First-principles data

Compound & Symmetry & System & Theory & VBM depth below vacuum [eV] \\
\hline
CaAl2Ge2O8 & P-3 & (0001) surface, ending in half a plane of Ca over 3 O, from the bulk band edges & r2SCAN & 5.74 \\